First-principles data

Within hybrid DFT (HSE06), Rb2AcUTe4 [#10] is found to have a computed minimum direct band gap of 1.37 eV.

Within hybrid DFT (HSE06), Li2NiZrO4 [#119] is found to have a computed minimum direct band gap of 4.64 eV.

CdNi(SO4)2 [#164] was studied in hybrid DFT (HSE06), where its computed minimum direct band gap equals 5.35 eV.

Within hybrid DFT (HSE06), CePN3 [#63] is found to have a computed minimum direct band gap of 2.49 eV and a computed Eg (with SOC) of 2.40 eV.

RbSbSiS4 [#11] was studied in hybrid DFT (HSE06), where its computed minimum direct band gap equals 2.69 eV, its computed Eg (with SOC) equals 2.51 eV and its computed smallest same-k valence-to-conduction gap with SOC equals 2.66 eV.

Within r2SCAN+U+rVV10, RbMgCoCl5 [#15] is found to have a computed minimum direct band gap of 3.77 eV.

Within hybrid DFT (HSE06), NaMg2CoH8 [P-3m1] is found to have a computed minimum direct band gap of 3.86 eV and a computed Eg (with SOC) of 3.04 eV.

Within hybrid DFT (HSE06), CsCaAsS4 [#11] is found to have a computed minimum direct band gap of 3.19 eV and a computed Eg (with SOC) of 3.10 eV.

BaMgO2 [#129] was studied in hybrid DFT (HSE06), where its computed minimum direct band gap equals 4.35 eV and its computed Eg (with SOC) equals 4.19 eV.

Within hybrid DFT (HSE06), CaAgScCl6 [#163] is found to have a computed minimum direct band gap of 4.48 eV and a computed Eg (with SOC) of 4.40 eV.

ordered Sn0.8Ge0.2Te [#79] was studied in hybrid DFT (HSE06), where its computed minimum direct band gap equals 0.63 eV, its computed Eg (with SOC) equals 0.36 eV and its computed smallest same-k valence-to-conduction gap with SOC equals 0.37 eV.

Be2MnBr6 [Ibam] was studied in hybrid DFT (HSE06), where its computed minimum direct band gap equals 5.24 eV.

Fr2K4Fe2O5 [#12] was studied in hybrid DFT (HSE06), where its computed minimum direct band gap equals 3.03 eV and its computed Eg (with SOC) equals 2.62 eV.

Within hybrid DFT (HSE06), Ca2LuRuO6 [#14] is found to have a computed minimum direct band gap of 2.62 eV.

Within hybrid DFT (HSE06), NaErCl4 [#13] (remark: 4f levels left out) is found to have a computed minimum direct band gap of 6.35 eV.

Within hybrid DFT (HSE06), PdBrF [R-3m] is found to have a computed minimum direct band gap of 2.24 eV and a computed Eg (with SOC) of 2.11 eV.

Within r2SCAN+U, TlMnP3O9 [#62] is found to have a computed minimum direct band gap of 4.27 eV and a computed Eg (with SOC) of 3.99 eV.

Within hybrid DFT (HSE06), Sr4OCl6 [P63mc] is found to have a computed minimum direct band gap of 6.27 eV and a computed Eg (with SOC) of 6.17 eV.

C4H5N5O4 [#7] was studied in hybrid DFT (HSE06), where its computed minimum direct band gap equals 2.47 eV and its computed Eg (with SOC) equals 2.45 eV.

Within hybrid DFT (HSE06), Co2RhS4 [#74] is found to have a computed minimum direct band gap of 1.51 eV.

Ru(CO)6(BF4)2 [#87] was studied in hybrid DFT (HSE06), where its computed minimum direct band gap equals 7.17 eV and its computed Eg (with SOC) equals 7.16 eV.

Within DFT (r2SCAN), Li2Cu2NpS4 [#12] is found to have a computed minimum direct band gap of 0.87 eV and a computed Eg (with SOC) of 0.77 eV.

YSCl [#59] was studied in hybrid DFT (HSE06), where its computed minimum direct band gap equals 3.90 eV and its computed Eg (with SOC) equals 3.88 eV.

PbWO3(SeO3) [#2] was studied in hybrid DFT (HSE06), where its computed minimum direct band gap equals 4.03 eV, its computed Eg (with SOC) equals 3.72 eV and its computed smallest same-k valence-to-conduction gap with SOC equals 3.89 eV.

Within hybrid DFT (HSE06), C28H40N2 [#2] is found to have a computed minimum direct band gap of 3.48 eV and a computed Eg (with SOC) of 3.48 eV.

Within hybrid DFT (HSE06), CoGeSe [P21] is found to have a computed minimum direct band gap of 0.87 eV and a computed Eg (with SOC) of 0.81 eV.

Experimentally, RbTaWO6 (Fd-3m) has a band gap of 3.8 eV (powder). RbTaWO6 [#46] was studied in DFT (r2SCAN), where its computed minimum direct band gap equals 3.92 eV and its computed Eg (with SOC) equals 3.65 eV.

RbGd2CuSeS3 [Cmcm] was studied in hybrid DFT (HSE06), where its computed minimum direct band gap equals 1.84 eV.

Within GW (G₀W₀@r2SCAN), Ba2Nb6O15(TeO3)2 [#12] is found to have a computed minimum direct band gap of 3.90 eV, a QP weight at the VBM of 0.74, a quasiparticle weight at the conduction band minimum of 0.78, a computed Eg (with SOC) of 3.88 eV and a computed smallest same-k valence-to-conduction gap with SOC of 3.91 eV.

LiFeBr4 [#82] was studied in hybrid DFT (HSE06), where its computed minimum direct band gap equals 3.03 eV.

Within hybrid DFT (HSE06), C7H4FeN2O6 [Pna21] is found to have a computed minimum direct band gap of 1.82 eV.

C18H20B2F6MnN12Sb [P-1] was studied in hybrid DFT (HSE06), where its computed minimum direct band gap equals 3.64 eV and its computed Eg (with SOC) equals 3.53 eV.